[rev-vdW-DF2//r2SCAN+rVV10] a-Ta2O5 (4.7 OH/nm²), reaction O-[C5H13O2Si]* + Ru(EtCp)2 → O-Ru(EtCp)* + [C5H13O2Si]EtCp (Ru(EtCp)2 = bis(ethylcyclopentadienyl)ruthenium) at a full inhibitor layer of trimethoxy(propyl)silane (bound by Si(nPr)(OMe)3 + H* → SiC5H13O2* + CH4O; 1.6 per nm²), less one molecule per cell,, in-plane cell area 1.27 nm² (remark: not checked against measurements; from a constrained structure, not a true saddle; one patch of a glass that a learned potential made; the slab has a lower form): ΔETS (vs. separated reactants) = 4.33 eV, ETS − EIS, with the adsorbed state as initial state (IS) = 5.35 eV
[rev-vdW-DF2//r2SCAN+rVV10] a-SiO2 (4.1 OH/nm²), reaction O-H* + HfCp2Cl2 → O-Hf(C5H5)Cl2* + CpH (HfCp2Cl2 = dichlorobis(cyclopentadienyl)hafnium) at a full inhibitor layer of acetic acid (bound by AcOH + OH* → C2H3O2* + H2O; 3.4 per nm²), less one molecule per cell,, in-plane cell area 1.45 nm² (remark: not checked against measurements; one patch of a glass that a learned potential made; the slab has a lower form): ΔETS (vs. separated reactants) = 0.92 eV, ETS − EIS, with the adsorbed state as initial state (IS) = 1.80 eV, ΔETS, inhibited minus uninhibited surface, each at its best site = 0.71 eV, ΔE_rxn (separated reactants → adsorbed products) = -0.50 eV, reaction energy to the fully separated products, referenced to the separated reactants = -0.12 eV
[rev-vdW-DF2//r2SCAN+rVV10] clean Ru(0001) surface, reaction Hf(NMe2)4 → C8H23HfN4* + H* (by C-H scission; Hf(NMe2)4 = tetrakis(dimethylamido)hafnium) at a full inhibitor layer of trichloro(propyl)silane (bound by Si(nPr)Cl3 → SiC3H7Cl* + 2 Cl*; 1.3 per nm²), less one molecule per cell,, in-plane cell area 1.57 nm² (remark: not checked against measurements; the inhibitors move aside, over an unknown barrier): ΔETS (vs. separated reactants) = -2.79 eV, ETS − EIS, with the adsorbed state as initial state (IS) = 0.45 eV, ΔETS, inhibited minus uninhibited surface, each at its best site = 0.04 eV, ΔE_rxn (separated reactants → adsorbed products) = -3.65 eV
[rev-vdW-DF2//r2SCAN+rVV10] clean TiN(100), reaction Mo(PhEt)2 → Mo(PhEt)* + PhEt* (Mo(PhEt)2 = bis(ethylbenzene)molybdenum) at a full inhibitor layer of acetic acid (bound by AcOH → C2H3O2* + ½ H2; 5.6 per nm²), in-plane cell area 1.78 nm² (remark: not checked against measurements; from a constrained structure, not a true saddle; its electronic state is in doubt): ΔETS (vs. separated reactants) = 6.77 eV, ETS − EIS, with the adsorbed state as initial state (IS) = 7.17 eV, ΔETS, inhibited minus uninhibited surface, each at its best site = 6.56 eV
[r2SCAN+rVV10] amorphous Si3N4 with 4.3 NH2 and 4.3 NH per nm², reaction [C5H7O2]* + Ru(C6H6)(chd) → [C5H7O2]Ru(C6H6)* + chd (Ru(C6H6)(chd) = (benzene)(1,3-cyclohexadiene)ruthenium) at a full inhibitor layer of acetylacetone (enol) (bound by Hacac + NH2* → C5H7O2* + NH3; 3.4 per nm²), 1.16 nm² cell (remark: not checked against measurements; from a constrained structure, not a true saddle; its edge-sharing tetrahedra may be unusually reactive; one patch of a glass that a learned potential made; the products lie above the transition state; the slab has a lower form): ΔETS (vs. separated reactants) = 2.19 eV
[r2SCAN+rVV10] Si0.5Ge0.5(100)-(2×1), with one Cl on each dimer atom, etch step (*Si)SiCl3 + Cl(g) → *Si• + SiCl4(g) (Cl• breaking the last Si-Si back bond; once the site has reacted with 2 Cl2), 1.22 nm² cell (remark: this method missed its lab check on barriers; includes the strain of a crowded layer; one random arrangement of the alloy; semilocal DFT tends to lower or remove radicals' barriers; without the halogen atom's spin-orbit coupling): apparent activation barrier relative to the separated reactants = 0.07 eV
[optB88-vdW//r2SCAN+rVV10] a-TiO2 (4.1 OH/nm²), reaction [C5H7O2]* + Ru(tmm)(CO)3 → [C5H7O2]Ru(tmm)(CO)2* + CO (Ru(tmm)(CO)3 = tricarbonyl(trimethylenemethane)ruthenium) at a full inhibitor layer of acetylacetone (enol) (bound by Hacac + OH* → C5H7O2* + H2O; 2.0 per nm²), in-plane cell area 1.46 nm² (remark: not checked against measurements; one patch of a glass that a learned potential made): ΔETS (vs. separated reactants) = 0.73 eV, ETS − EIS, with the adsorbed state as initial state (IS) = 1.77 eV, ΔE_rxn (separated reactants → adsorbed products) = 0.60 eV, reaction energy to the fully separated products, referenced to the separated reactants = 0.84 eV
[rev-vdW-DF2//r2SCAN+rVV10] clean W(110) surface, reaction Ta(NMe2)5 → Ta(NMe2)4* + NMe2* (Ta(NMe2)5 = pentakis(dimethylamido)tantalum) at a full inhibitor layer of acetic acid (bound by AcOH → C2H3O2* + ½ H2; 7.4 per nm²), less one molecule per cell,, in-plane cell area 1.48 nm² (remark: not checked against measurements; from a constrained structure, not a true saddle; the inhibitors move aside, over an unknown barrier): ΔETS (vs. separated reactants) = 6.46 eV, ETS − EIS, with the adsorbed state as initial state (IS) = 6.97 eV, ΔETS, inhibited minus uninhibited surface, each at its best site = 8.49 eV
[rev-vdW-DF2//r2SCAN+rVV10] clean Cu(111) surface, reaction Hf(NMe2)4 → Hf(NMe2)3* + NMe2* (Hf(NMe2)4 = tetrakis(dimethylamido)hafnium) at a full inhibitor layer of ethanol (bound by EtOH → C2H5O* + ½ H2; 4.7 per nm²), less one molecule per cell,, in-plane cell area 1.48 nm² (remark: not checked against measurements; an unconfirmed saddle; the inhibitors move aside, over an unknown barrier): ΔETS (vs. separated reactants) = 0.33 eV, ETS − EIS, with the adsorbed state as initial state (IS) = 0.91 eV
[HSE06-D3(BJ)//r2SCAN+rVV10] a-Al2O3 (7.2 OH/nm²), reaction O-H* + MoCl5 → O-MoCl4* + HCl at a full inhibitor layer of phenol (bound by phenol + OH* → C6H5O* + H2O; 3.6 per nm²), in-plane cell area 1.11 nm² (remark: not checked against measurements; from a constrained structure, not a true saddle; its electronic state is in doubt; one patch of a glass that a learned potential made; the slab has a lower form): ΔETS (vs. separated reactants) = 1.74 eV, ETS − EIS, with the adsorbed state as initial state (IS) = 2.51 eV, ΔETS, inhibited minus uninhibited surface, each at its best site = 3.19 eV
[HSE06-D3(BJ)//r2SCAN+rVV10] a-HfO2 (6.7 OH/nm²), reaction O-H* + Hf(NEtMe)4 → O-Hf(NEtMe)3* + HNEtMe (Hf(NEtMe)4 = tetrakis(ethylmethylamido)hafnium) at a full inhibitor layer of butylphosphonic acid (bound by BuPO3H2 + OH* → PC4H10O3* + H2O; 3.3 per nm²), in-plane cell area 1.19 nm² (remark: not checked against measurements; a structure isn't fully relaxed; from a constrained structure, not a true saddle; one patch of a glass that a learned potential made; other bonds change too): ΔETS (vs. separated reactants) = 3.81 eV, ETS − EIS, with the adsorbed state as initial state (IS) = 4.63 eV, ΔETS, inhibited minus uninhibited surface, each at its best site = 6.00 eV
[HSE06-D3(BJ)//r2SCAN+rVV10] hydroxylated monoclinic ZrO2(-111), with 4.5 bridging OH per nm², reaction O-H* + Mo(NtBu)2(NMe2)2 → O-Mo(NtBu)(NHtBu)(NMe2)2* (Mo(NtBu)2(NMe2)2 = bis(tert-butylimido)bis(dimethylamido)molybdenum), 1.33 nm² cell (remark: r2SCAN+rVV10 missed its lab check on barriers): ΔETS (vs. separated reactants) = -2.04 eV